First-principles data

optB88-vdW//rev-vdW-DF2 run on the reaction N2H4* + F* → NH2NH* + HF* on Ir(111) precovered with 7.8 F per nm², 1.03 nm² cell (remark: the same calculation in rev-vdW-DF2 missed its lab check on clean surfaces' barriers; a lower minimum lies just before the saddle) finished: energy barrier measured from the isolated adsorbed reactants = 0.65 eV